According to r²SCAN, CeRuGa2 [Cmcm, orthorhombic] has a net spin moment of 0.00 Bohr magnetons per atom. According to r2SCAN+rVV10, HgZnSe2 [P-4m2, tetragonal] has a net spin moment of 0.00 Bohr magnetons per atom. According to HSEsol, Sn3GeO5 [P21] has a net spin moment of 0.00 Bohr magnetons per atom. At the r2SCAN+rVV10 level, Ag2CuAsSe4 [I-42m, tetragonal] shows a net spin moment of 0.00 Bohr magnetons per atom. According to PBE0, Ba15SnO4F24 [Cm, monoclinic] has a net spin moment of 0.00 Bohr magnetons per atom. According to r2SCAN0, thortveitite (scandium disilicate) [C2/m, monoclinic] has a net spin moment of 0.00 Bohr magnetons per atom. At the r²SCAN level, HfZr3 [P63/mmc, hexagonal] shows a net spin moment of 0.00 Bohr magnetons per atom. According to r²SCAN, SrCaLaBiO6 [Pc, monoclinic] has a net spin moment of 0.00 Bohr magnetons per atom. At the r²SCAN level, AgMg15Hf8O32 [Cm, monoclinic] (remark: the magnetic order is undecided) shows a net spin moment of 0.02 Bohr magnetons per atom. According to r2SCAN0, Sr8BiZr7O24 [P-1, triclinic] has a net spin moment of 0.03 Bohr magnetons per atom. At the r2SCAN+rVV10 level, C4H6O2N4 [Cmcm, orthorhombic] shows a net spin moment of 0.00 Bohr magnetons per atom. According to r²SCAN, Hf5Tl2C3 [R-3m, rhombohedral] has a net spin moment of 0.00 Bohr magnetons per atom. According to r2SCAN+rVV10, Hg2Cd3TeSe4 [Imm2] has a net spin moment of 0.00 Bohr magnetons per atom. According to r2SCAN+rVV10, ZrIn15As16 [I-42m, tetragonal] (remark: the magnetic order is undecided) has a net spin moment of 0.03 Bohr magnetons per atom. At the r²SCAN level, CuIn2PSe2 [I-4m2, tetragonal] shows a net spin moment of 0.00 Bohr magnetons per atom. At the r2SCAN+U level, VP2O7 [Fdd2, orthorhombic] shows a net spin moment of 0.00 Bohr magnetons per atom.